Calculated properties

We ran r2SCAN on the (10-10) surface of CaHgSn (P63mc) (8.3 Å film) and found that its surface energy is 0.96 J/m². We ran PET-OMAD-S (machine-learned potential) on the (11-20) surface of TiMoAlC (P63mc) (6.0 Å film) and found that its surface energy is 2.74 J/m². When the (101) surface plane of scandium zirconium selenide (ScZrSe) (P4/nmm) (10.4 Å slab) is calculated with r2SCAN, the surface energy is 1.62 J/m². We ran LDA on the (100) surface of CaB2C2 (I4/mcm) (10.7 Å film) (remark: doubtful: it includes the strain energy of another functional's geometry) and found that its surface energy is 2.67 J/m². When ordered ZrNi$_2$In$_{0.5}$Ga$_{0.5}$ (11$\bar{2}$0) (P$\bar{3}$m1) (10.4 Å slab) is calculated with r2SCAN, the surface energy is 1.88 J/m². We ran PBEsol on ordered RbMg$_{0.5}$Cd$_{0.5}$F$_3$ (110) (Fm$\bar{3}$m) (11.9 Å slab) and found that its surface energy is 0.80 J/m². When the (110) surface of Rb2PdCl3I (Amm2) (6.2 Å film) is calculated with r2SCAN+rVV10, the surface energy is 0.26 J/m². We ran PET-OMat-S (machine-learned potential) on the (110) surface plane of zirconium cobalt silicide (Zr$_2$Co$_3$Si$_4$) (Cmce) (7.2 Å slab) and found that its surface energy is 2.08 J/m². We ran optPBE-vdW on the (010) surface of ZrCoGe (Pnma) (9.7 Å film) (remark: doubtful: it includes the strain energy of another functional's geometry) and found that its surface energy is 2.13 J/m². When the (100) surface of NbRh (Pmma) (13.6 Å film) is calculated with SG4 (remark: doubtful: it includes the strain energy of another functional's geometry), the surface energy is 2.54 J/m². We ran PET-OMat-S (machine-learned potential) on the (10$\bar{1}$0) surface plane of Ni-Au-In compound Ni$_2$AuIn (P6mm) (14.6 Å slab) and found that its surface energy is 1.08 J/m². We ran r2SCAN on the (110) surface of Ti5Rh4Pt (P4/mmm) (8.2 Å film) and found that its surface energy is 2.06 J/m². When ordered Mg$_{0.5}$Cd$_{0.5}$Te (110) (Pmn2$_1$) (11.9 Å slab) is calculated with HSE06, the surface energy is 0.26 J/m². When the (11$\bar{2}$0) surface plane of K-Cd-Bi compound K$_4$CdBi$_2$ (R$\bar{3}$m) (15.2 Å slab) is calculated with LDA (remark: doubtful: it includes the strain energy of another functional's geometry), the surface energy is 0.26 J/m². We ran MS-PBEl on the (110) surface of MgNi2Ga (P4/mmm) (6.2 Å film) (remark: doubtful: it includes the strain energy of another functional's geometry) and found that its surface energy is 1.29 J/m². When the (110) surface plane of Au-Zn-Ga compound AuZn$_2$Ga (P4/mmm) (9.8 Å slab) is calculated with PBEsol, the surface energy is 0.55 J/m². When the (10$\bar{1}$0) surface plane of Au-In compound AuIn (P6$_3$/mmc) (3.7 Å slab) is calculated with PET-OMat-S (machine-learned potential), the surface energy is 0.46 J/m². When the (11$\bar{2}$0) surface plane of KCrO$_2$ (potassium chromite) (P6$_3$/mmc) (7.6 Å slab) is calculated with MACE-MPA-0 (machine-learned potential) (remark: not the ground state), the surface energy is 0.97 J/m². When the (10$\bar{1}$0) surface plane of magnesium rhodium silicide (Mg$_2$RhSi) (P6$_3$/mmc) (7.2 Å slab) is calculated with PBEsol, the surface energy is 1.73 J/m². When the (101) surface plane of Mg-Sc-Ni compound MgSc$_5$Ni$_4$ (P4/mmm) (12.4 Å slab) is calculated with HSE06 (remark: doubtful: it includes the strain energy of another functional's geometry), the surface energy is 1.66 J/m². When the (110) surface plane of Fe-Co-Pt-Ni compound FeCo$_2$Pt$_3$Ni$_2$ (P4mm) (9.4 Å slab) is calculated with PBEsol, the surface energy is 2.48 J/m². When the (110) surface plane of cesium chromium fluoride (Cs$_2$CrF$_6$) (Fm$\bar{3}$m) (6.3 Å slab) is calculated with PBEsol, the surface energy is 0.14 J/m². We ran r2SCAN on the (100) surface plane of Pt-Ni-Cu compound Pt$_2$NiCu$_3$ (C2/m) (11.7 Å slab) and found that its surface energy is 2.08 J/m². When the (100) surface plane of Co-Pd-Ni compound Co$_2$Pd$_2$Ni$_5$ (C2/m) (20.5 Å slab) is calculated with PBEsol, the surface energy is 2.94 J/m².